Simulation summary

An O atom (bonded to 2 In and 2 Zn; 2.80 Å from the defect) at an O vacancy (charge 0; the missing O was bonded to 1 In, 1 Ga and 1 Zn; nearest metals Ga at 1.6 Å, In at 1.8 Å, Zn at 1.9 Å, Zn at 3.1 Å and Zn at 3.1 Å) in low-density a-InGaZnO₄ model with ρ = 5.53 g·cm⁻³ was studied in HSE06 on r2SCAN geometries (remark: such values missed their lab check; a learned potential made the glass; includes a lasting rearrangement of the glass), where its C_Q(¹⁷O) equals 2.24 MHz.

Within LAK on r2SCAN geometries, an O atom (bonded to 1 Ga and 2 Zn; to 2 Ga and 1 Zn without the defect; 2.34 Å from the defect) at interstitial H (charge -1; as a hydroxyl; nearest metals Ga at 2.4 Å, Ga at 2.4 Å, Zn at 2.9 Å, Ga at 2.9 Å and Ga at 3.3 Å) in amorphous Ga-Zn oxide (Ga:Zn = 5:1) (remark: such values missed their lab check; a learned potential made the glass; metals trap two of the electrons, and in HSE06 such forms are almost never as stable as charge +1) is found to have a C_Q(¹⁷O) of 4.73 MHz.

Within r2SCAN with semicore states, an O atom (bonded to 2 Ga and 2 Zn at 1.85 to 2.16 Å) in non-crystalline Ga-Zn oxide of metal composition Ga:Zn = 2:1 (pristine, quenched model 1) (remark: such values missed their lab check; a learned potential made the glass) is found to have a C_Q(¹⁷O) of -3.52 MHz.

Within HSE06 on r2SCAN geometries, an O atom (bonded to 1 In, 1 Ga and 1 Zn; to 2 In, 1 Ga and 1 Zn without the defect; 2.78 Å from the defect) at an O vacancy (charge +2; the missing O was bonded to 1 In and 3 Zn; nearest metals Zn at 1.8 Å, Zn at 2.7 Å, In at 3.1 Å, Zn at 3.5 Å and Ga at 3.6 Å) in amorphous oxide with a metal composition of In:Ga:Zn = 2:1:2 (remark: such values missed their lab check; a learned potential made the glass; includes a lasting rearrangement of the glass) is found to have a C_Q(¹⁷O) of 2.38 MHz.